PET-MAD-S 1.6 (machine-learned potential) gives Sc2AuAl (P4/mmm) (on the lattice of Sc2AuIn) a bulk modulus B of 65 GPa. r2SCAN+D3(BJ) gives In6Se5S (P3m1) a bulk modulus B of 27 GPa. MACE-MPA-0 (machine-learned potential) gives Co2PtCu4Al3 (P3m1) a bulk modulus B of 120 GPa. DFT (r2SCAN) predicts that HfRhGe (Pnma) has a bulk modulus B of 187 GPa. PET-OMat-S (machine-learned potential) predicts that TiMnAu6 (C2/m) has a bulk modulus B of 130 GPa. DFT (r2SCAN) predicts that Y4SnAsS2 (P2/m) has a bulk modulus B of 75 GPa. DFT-PBEsol gives Pd4AuCuSn2 (Pmmm) a bulk modulus B of 162 GPa. MACE-MPA-0+D3(BJ) (machine-learned potential) gives Y6MoO12 (R-3) a bulk modulus B of 143 GPa. PET-OMat-S (machine-learned potential) gives Cr2FeN (P63/mmc) a bulk modulus B of 217 GPa. DFT-PBEsol gives Pt3CuAl2 (P3m1) (on the lattice of Ni3CuAl2) a bulk modulus B of 465 GPa. PET-OMat-S (machine-learned potential) predicts that LaZn4Ga2 (Cmmm) has a bulk modulus B of 69 GPa. PET-OMat-S (machine-learned potential) gives Ba2EuSb2 (P-3m1) a bulk modulus B of 26 GPa. SevenNet-0 (machine-learned potential) predicts that FeIrNiGa (F-43m) (remark: doubtful: the cell is unstable against strain in DFT) has a bulk modulus B of 201 GPa. DFT-PBEsol predicts that Ca3GeSe4 (P4/mmm) (on the lattice of Ca3SnSe4) has a bulk modulus B of 44 GPa. rVV10 gives Ba4PdCuZn2 (P-6m2) a bulk modulus B of 18 GPa. PET-OMat-S (machine-learned potential) gives CaPd5AlGa (I4mm) a bulk modulus B of 110 GPa.